DFT results

Q: What does mBEEF give for a SrScHfPt<sub>2</sub>(100) slab (I-4m2) (9.1 Å film) (remark: doubtful: it includes the strain energy of another functional's geometry)?
A: The surface energy γ is 1.3 J m-2.

Q: What does r2SCAN+rVV10 give for a PbRu<sub>2</sub>O<sub>6</sub>(10-11) slab (P-31m) (13.4 Å film)?
A: The surface energy γ is 0.7 J m-2.

Task: estimate the DFT-HSE06 result for a NaSrAs(110) slab (F-43m) (15.1 Å film).
Answer: surface energy γ 0.5 J m-2

Task: estimate the BLYP result for a TiAl3-type VPd<sub>3</sub>(100) slab (7.6 Å film) (remark: not the ground state; doubtful).
Answer: surface energy γ 1.3 J m-2

Task: estimate the DFT-r2SCAN result for a BaPt<sub>2</sub>Zn<sub>2</sub>(100) slab (I4/mmm) (8.6 Å film).
Answer: surface energy γ 1.0 J m-2

Task: estimate the vdW-DF3-opt2 result for a Sr<sub>2</sub>AgAl(010) slab (P2<sub>1</sub>/m) (7.0 Å film) (remark: doubtful: it includes the strain energy of another functional's geometry).
Answer: surface energy γ 0.7 J m-2

Task: estimate the DFT-HSE06 result for a Zr<sub>6</sub>N<sub>5</sub>(110) slab (C2/m) (13.9 Å film) (remark: doubtful: it includes the strain energy of another functional's geometry).
Answer: surface energy γ 2.3 J m-2

Task: estimate the r2SCAN+D3(BJ) result for a LiScSi<sub>2</sub>O<sub>6</sub>(001) slab (C2/c) (10.1 Å film).
Answer: surface energy γ 1.6 J m-2